r2SCAN+D4 gives Nb₉C₃P₅SBr [No. 156] an E_form of -1.00 eV per atom. r²SCAN gives CuBSeS [No. 33] a ρ_calc of 4.99 g cm⁻³, an energy above the convex hull of competing phases of 42 meV/atom and a cohesive energy per atom of 4.19 eV per atom. r2SCAN+U+rVV10 gives Co₂O₃ [No. 8] a net magnetic moment μ of 0.00 Bohr magnetons per atom. r2SCAN+rVV10 gives Ba₃SbTe [No. 156] (spin-restricted) a ρ_calc of 4.09 g cm⁻³, a cohesive energy per atom of 3.73 eV per atom and a N(EF) of 0.405 per eV per atom.